Computed values

With rev-vdW-DF2//r2SCAN+rVV10, we obtain for the etch step (*O)2Si(OH)2 + H2O(g) + H2O(g) → (*O)Si(OH)3 + *OH + H2O(g) (H2O breaking the Si-O back bond, with a second H2O as the proton's relay) on amorphous SiO2 with a surface OH concentration of 4.1 × 10¹⁴ cm⁻² (Si site with initial Si–O bond lengths of 1.60, 1.63, 1.64 and 1.64 Å, cell area 1.45 nm²) (remark: not checked against measurements; a better way to the gas may need less; one patch of a glass that a learned potential made; one site of one small amorphous model; the surface is metastable, as it has a lower form) a reaction energy of the product desorption step of 0.69 eV.
With rev-vdW-DF2//r2SCAN+rVV10, we obtain for the etch step (*N)2(*NH)SiF + HF(g) + HF(g) → (*N)(*NH)SiF2 + *NH + HF(g) (HF breaking the Si-N back bond (to *N), with a second HF as the proton's relay) on amorphous Si3N4 functionalized with NH2 (4.3/nm²) and NH (4.3/nm²) (site: Si, initial bonds: F 1.61 Å, N 1.70 Å, N 1.78 Å, N 1.82 Å, bond broken: 1.78 Å, cell area: 1.16 nm²) (remark: not checked against measurements; a better way to the gas may need less; its edge-sharing tetrahedra may be unusually reactive; one patch of a glass that a learned potential made; one site of one small amorphous model; the surface is metastable, as it has a lower form) an energy required to desorb the volatile reaction product of 0.52 eV.